When tetragonal LaCu₂Al₄Si [P4/nmm] is calculated with r2SCAN, the resistivity × MFP, worst axis is 41.6 ×10⁻¹⁶ Ω m².
We ran r2SCAN+U on monoclinic KNa₂CrF₆ [P2₁/c] and found that its net magnetization is 0.25 T.